Q: What does TM give for Mg2ZnZr2(001) (space group I4/mmm) (slab thickness = 10.3 Å)?
A: The WF is 3.0 eV.

Q: What does rVV10 give for a (001)-oriented film of InRh2Ta2 (thickness ≈ 8 Å, indices referred to the ordered cell, Nb substituted for the outermost Ta)?
A: The WF is 4.6 eV.

Task: estimate the HISS result for CuNiSr2(11-20) (space group R3m) (slab thickness = 4.2 Å).
Answer: WF 2.8 eV

Q: What does r²SCAN give for C2HfTa(110) (space group P4/nmm) (slab thickness = 9.0 Å)?
A: The WF is 3.5 eV.

Task: estimate the r²SCAN result for a (100) film of TiVAl2 (about 8 Å thick ({110} on the underlying tetragonal axes)).
Answer: WF 4.2 eV

Task: estimate the rMS-RPBEl result for a (110)-oriented film of CuLaRuY (film thickness ~7 Å).
Answer: WF 3.0 eV

Q: What does r2SCAN-L give for a two-dimensional structure of SeTe3W2 (space group Pm) (2 monolayers) (remark: doubtful)?
A: The WF is 4.4 eV.

Q: What does HISS give for the (100) surface of MoCoNi2Si5 (space group I-4m2) (7.5 Å film)?
A: The WF is 4.5 eV.

Q: What does HSE give for the (001) surface of Sc2IrO6 (space group P42/mnm) (9.3 Å film)?
A: The WF is 4.0 eV.

Q: What does rev-vdW-DF2 give for a (111)-oriented film of CLa6Sb2 (thickness ≈ 12 Å, indices referred to the ordered cell, Y substituted for the outermost La)?
A: The WF is 3.7 eV.

Task: estimate the GGA-PBEsol result for Co3Fe4Ni2Pt(010) (space group Amm2) (slab thickness = 7.2 Å).
Answer: WF 4.8 eV

Task: estimate the HSE result for Hf2In3Zr(010) (space group Cmmm) (slab thickness = 6.6 Å).
Answer: WF 4.0 eV